DFT results

| crystal | space group | system | functional | remark | result |
|---|---|---|---|---|---|
| AlP(111) slab | F4̄3m | 19.0 Å thick slab, stepped cut, 7.74 × 7.74 Å surface cell, γ = 60°, topmost Al atom on one of the two faces | r²SCAN | may depend on the slab's thickness | Bader charge 1.92 e; minimum Al-P distance 2.307 angstrom |
| ZrN(110) slab | Fm3̄m | Zr atom 1.54 Å beneath the outermost atom of a slab with a stepped cut, thickness 16.2 Å, in-plane cell 4.59 Å × 6.49 Å | r²SCAN | r2SCAN probably overstates the clean faces' magnetism | Bader charge 1.78 e; minimum Zr-N distance 2.2 angstrom; atomic moment μat 0.08 μB |
| TaAl3 | I4/mmm | (101) surface, D022 structure, 17.5 Å slab, with a stepped cut in a cell of 5.04 × 7.40 Å at 73°, for the Ta atom 1.67 Å below the outermost atom | r²SCAN | r2SCAN probably overstates the clean faces' magnetism | Bader charge -1.14 e; minimum Ta-Al distance 2.67 angstrom; atomic moment μat 0.18 μB |
| BeO(0001) slab | P6₃mc | wurtzite, 21.9 Å slab, stepped cut, 5.39 × 5.39 Å surface cell at 60°, one of the two faces, outermost O atom | r²SCAN | may depend on the slab's thickness | Bader charge -1.72 e; minimum O-Be distance 1.533 angstrom |
| CdTe(100) slab | F4̄3m | Cd atom 1.76 Å beneath the outermost atom of a slab with a stepped cut, thickness 19.7 Å, in-plane cell 6.55 Å × 6.55 Å | r²SCAN | the clean faces are a reconstruction, which may need heat to form; may depend on the slab's thickness | Bader charge 0.57 e; minimum Cd-Te distance 2.852 angstrom |
| BaZrO3 | Pm-3m | (110) surface, cubic perovskite structure, 17.8 Å slab, with a stepped cut in a cell of 5.95 × 8.41 Å, for the outermost O atom | r²SCAN | - | Bader charge -1.32 e; minimum O-Zr distance 1.92 angstrom |